BaSrPt2Pb6 [Amm2] by r2SCAN -> volume per atom 29.7 Å^3/atom
ordered W0.5Mo0.5S0.5Se1.5 [#10], two-dimensional structure, 2 layers by r2SCAN+D3(BJ) -> conduction band minimum below the vacuum level 4.18 eV
Al5AgTi4 [#123] by r2SCAN -> average DOS within approximately ±0.2 eV of the Fermi level 0.650 states/eV per atom
TcCl3 [C2/m], sheet, 1 layer by r2SCAN -> vacuum work function 5.62 eV
Mg6S5Se [#12] by WC -> theoretical bandgap energy 2.53 eV
In3NiRh2Y3(10-10) [#189], 19.3 Å film by r2SCAN+rVV10 (remark: doubtful: it includes the strain energy of another functional's geometry) -> γ_surf 1.64 J/m2
Co5Fe [#65] by HSE06 -> average DOS within approximately ±0.2 eV of the Fermi level 0.382 states/eV per atom, spin polarization ratio near the Fermi energy -47.79 %, highest spin moment of any atom 3.310 μB
La2MgCa(110) [#99], 10.4 Å film by BEEF-vdW -> average DOS within approximately ±0.2 eV of the Fermi level 1.393 states/eV per atom
ordered HfS0.5Te1.5 [#6], Sb-on-Te substitution (Sb_Te) (site 2 of 3), 1 in 12 by r2SCAN -> average DOS within approximately ±0.4 eV of the Fermi level 0.230 states/eV per atom
A-type La2O3 by BLYP -> theoretical widest band gap in the vicinity of the Fermi level 3.928 eV, theoretical energy gap between occupied and unoccupied states 3.928 eV [experiment: band gap = 6.0 eV (approximate)]
Ca5Ag [C2/m], (010) surface, 7.7 Å film by HSE06 -> vacuum work function 2.79 eV
MoNbTaP3 [#38], neutral Ta-on-Mo antisite defect (Ta_Mo), 30-atom cell by r2SCAN+SOC -> average DOS within approximately ±0.4 eV of the Fermi level 0.287 states/eV per atom
RuV2Si2 [#127] by r2SCAN -> average DOS within approximately ±0.4 eV of the Fermi level 0.890 states/eV per atom
PdAuAgCu [P4mm] by PBEsol -> theoretical bandgap energy 0.00 eV
AlPtLu(100) [#62], 10.0 Å film by r2SCAN -> nearest-neighbor distance averaged over all atoms 2.635 Å, film thickness t from the outermost nuclear positions 9.273 Å, shortest interatomic distance 2.521 Å
ZnNb4C2P [#187], Ga-on-Zn substitution (Ga_Zn), 1 in 4 by PBEsol -> average DOS within approximately ±0.4 eV of the Fermi level 0.351 states/eV per atom
InNbS2(11-20) [#187], 6.6 Å film by HSE06 -> vacuum work function 4.32 eV
Bi3Pd2Sr2, film with its surfaces parallel to the (100) planes, about 11 Å thick (on the ordered crystal's own axes), with As for the outermost Bi by PBEsol -> vacuum work function 3.05 eV
La2NBi, film with its surfaces parallel to the (100) planes, about 7 Å thick by HISS -> theoretical bandgap energy 0.00 eV
tetragonal TiBaO3, Y-on-Ba substitution (Y_Ba), 1 in 8 by HSE06 (remark: doubtful: it includes the strain energy of another functional's geometry) -> substitution energy E_sub -0.14 eV
InGaSb2 [P3m1] by mBJ (remark: doubtful: so small a gap may close between the k-points) -> theoretical bandgap energy 0.06 eV [experiment: Ga0.5In0.5Sb (alloy, F-43m): band gap = 0.43 eV]
AuCo2Hf2(101) [#127], 10.2 Å film by r2SCAN -> vacuum work function 3.74 eV
AlInBP3 [#44] by r2SCAN -> formation enthalpy -0.23 eV/atom
tetragonal LaVO4 [I41/amd], Pt substituting for V, 12.5% Pt by HSE06 -> lattice constant a 7.466 Å, lattice parameter c 6.578 Å, mean dopant-site bond length (CN = 4) 1.859 Å, atomic volume change ΔΩ/Ω0 1.059 %
Zn4IrY [#216], neutral Ir vacancy (V_Ir), 24-atom cell by B3PW91 -> theoretical energy gap between occupied and unoccupied states 0.000 eV
PbSe2(110) [#205], 5.1 Å film by HSE12 -> conduction band minimum below the vacuum level 3.21 eV
Ta3MoSi2C6 [P3m1], P substituting for C (site 5 of 6), 1 in 24 by r2SCAN -> average DOS within approximately ±0.4 eV of the Fermi level 0.381 states/eV per atom
U3O8 [#63] by PBEsol -> highest spin moment of any atom 0.657 μB
Rb3OI(11-20) [#194], 11.6 Å film by r2SCAN -> conduction band minimum below the vacuum level 0.81 eV
Ga2Ir4ScMg [#123], neutral Ir-on-Ga antisite defect (Ir_Ga) (site 1 of 2), 32-atom cell, from the pure elements by PBEsol -> energy of formation 3.01 eV
AlTiZr2(110) [#225], 9.5 Å film by LDA -> magnetic moment 0.23 μB/atom
CuPt3Ba2 [#166] by PBEsol -> elastic modulus C33 165.9 GPa, elastic modulus C44 28.68 GPa, polycrystalline Poisson's ratio ν (Hill average) 0.338, longitudinal sound velocity vl (polycrystalline) 3.536 km/s, transverse acoustic velocity vT in polycrystalline form 1.751 km/s, Debye temperature ΘD from the average sound velocity 215.1 K